Calculated properties

PBEsol run on ordered Si₀.₅Ge₀.₅ (101̄0) surface [R3̄m], hydrogen-terminated film, 4.6 Å thick finished: surface energy γ relative to the bulk crystal and gas-phase H₂ = 0.342 J m⁻²
PBEsol run on 3C-silicon carbide (110) surface, hydrogen-terminated film, 13.9 Å thick finished: surface energy γ relative to the bulk crystal and gas-phase H₂ = -0.031 J m⁻²
PBEsol run on hexagonal diamond Sn [P63/mmc], (10-10) surface, 8.0 Å film, hydrogen-capped finished: surface energy γ relative to the bulk crystal and gas-phase H₂ = 0.405 J m⁻²
LAK run on germanium (Ge), (001) facet, hydrogen-terminated film, 8.5 Å thick (remark: doubtful: it includes the strain energy of another functional's geometry) finished: surface energy γ relative to the bulk crystal and gas-phase H₂ = 0.580 J m⁻²
r2SCAN run on diamond (carbon), (111) facet, hydrogen-terminated film, 4.1 Å thick finished: surface energy γ relative to the bulk crystal and gas-phase H₂ = -0.946 J m⁻²
PBE run on Si2GeSn [P3m1], (11-20) surface, 6.2 Å film, hydrogen-capped finished: surface energy γ relative to the bulk crystal and gas-phase H₂ = 0.167 J m⁻²